Calculated properties

With RPBE on r2SCAN geometries, we obtain for vacancy-mediated migration of Co in orthorhombic titanium disilicide (Cmcm, #63) (Ti-site substitution plus Ti vacancy, a < c < b cell convention) (remark: not checked against measurements) a solute-vacancy binding energy (positive if they attract) of 0.18 eV.
With RPBE on r2SCAN geometries, we obtain for vacancy-mediated migration of Na in cubic ruthenium monosilicide (Pm-3m, #221) (substitutional on the Si site, paired with V_Si) (remark: not checked against measurements; may not be converged with the cell's size) a solute-vacancy binding energy (positive if they attract) of -0.30 eV.
Calculations on vacancy-mediated migration of Pd in tetragonal Nb4N3 (I4/mmm, #139) (substitutional on the Nb site, paired with V_Nb) with PBEsol on r2SCAN geometries (remark: not checked against measurements) yield a solute-vacancy binding energy (positive if they attract) of 0.33 eV.
With optB86b-vdW on r2SCAN geometries, we obtain for vacancy-mediated migration of Zn in hexagonal niobium mononitride (P-6m2, #187) (substitutional on the Nb site, paired with V_Nb) (remark: not checked against measurements) a solute-vacancy binding energy (positive if they attract) of 0.53 eV.
Calculations on vacancy-mediated migration of Fe in cubic hafnium mononitride (Fm-3m, #225) (substitutional on the Hf site, paired with V_Hf) with optB86b-vdW on r2SCAN geometries (remark: not checked against measurements) yield a solute-vacancy binding energy (positive if they attract) of 0.01 eV.
Calculations on vacancy-mediated migration of Ni in orthorhombic rhodium monosilicide (Pnma, #62) (Si-site species + V_Si pair, cell setting with b < a < c) with RPBE on r2SCAN geometries (remark: not checked against measurements) yield a solute-vacancy binding energy (positive if they attract) of 0.16 eV.
Calculations on vacancy-mediated migration of W in cubic hafnium monocarbide (Fm-3m, #225) (substitutional on the Hf site, paired with V_Hf) with r²SCAN (remark: not checked against measurements) yield a solute-vacancy binding energy (positive if they attract) of 0.72 eV.
With RPBE on r2SCAN geometries, we obtain for vacancy-mediated migration of Ga in cubic tantalum monocarbide (Fm-3m, #225) (substitutional on the C site, paired with V_C) (remark: not checked against measurements) a solute-vacancy binding energy (positive if they attract) of 0.09 eV.
With optB86b-vdW on r2SCAN geometries, we obtain for vacancy-mediated migration of Y in cubic ScAl (Pm-3m, #221) (substitutional on the Sc site, paired with V_Sc) (remark: not checked against measurements) a solute-vacancy binding energy (positive if they attract) of 0.11 eV.
Calculations on Rh migration by the vacancy mechanism in OsAl (Pm-3m) (on Os's site, paired with a vacancy of Os) with optB86b-vdW on r2SCAN geometries (remark: not checked against measurements) yield a solute-vacancy binding energy (positive if they attract) of 0.11 eV.
Calculations on vacancy-mediated migration of Li in trigonal divanadium nitride (P-31m, #162) (on the V sublattice, in a pair with one V vacancy) with r²SCAN (remark: not checked against measurements; a structure wasn't relaxed in its final electronic state) yield a solute-vacancy binding energy (positive if they attract) of 0.49 eV.
Calculations on vacancy-mediated migration of Li in hexagonal dipalladium silicide (P-62m, #189) (substitutional on the Pd site, paired with V_Pd) with r²SCAN (remark: not checked against measurements) yield a solute-vacancy binding energy (positive if they attract) of 0.03 eV.
Calculations on Mn migration by the vacancy mechanism in TaN (P-6m2) (on N's site, paired with a vacancy of N) with optB86b-vdW on r2SCAN geometries (remark: not checked against measurements) yield a solute-vacancy binding energy (positive if they attract) of 0.87 eV.
With RPBE on r2SCAN geometries, we obtain for vacancy-mediated migration of Fe in cubic trimolybdenum silicide (Pm-3n, #223) (substitutional on the Mo site, paired with V_Mo) (remark: not checked against measurements) a solute-vacancy binding energy (positive if they attract) of 0.14 eV.
With RPBE on r2SCAN geometries, we obtain for Na migration by the vacancy mechanism in IrAl (Pm-3m) (on Ir's site, paired with a vacancy of Ir) (remark: not checked against measurements) a solute-vacancy binding energy (positive if they attract) of 0.01 eV.
With r²SCAN, we obtain for vacancy-mediated migration of Hf in hexagonal tungsten monocarbide (P-6m2, #187) (substitutional on the W site, paired with V_W) (remark: not checked against measurements; may not be converged with the cell's size) a solute-vacancy binding energy (positive if they attract) of 0.63 eV.